Simulation summary

silver metasilicate [P21/c]; DFT-r2SCAN; shear modulus G: 18 GPa; E: 51 GPa